First-principles data

When an F atom (in F2N; bonded to N; F-N 1.39 Å) of reacted NF3 (split into F2N (on N) and F (on Hf)) on amino-functionalized (001) facet of monoclinic-phase HfO$_2$, carrying 3.8 NH$_2$ bridges and 3.8 OH bridges per nm² (coverage 0.95 per nm²) is calculated with HSE06 ΔSCF on r2SCAN+rVV10 geometries (remark: not checked against measurements; the surface is metastable, as it has a lower form; other products may be lower; less sure, as electrons probably drifted into a level that the hole pulls down), the F 1s core-level shift (CLS) from the line of F bound to N in gas-phase NF$_3$ is -2.50 eV.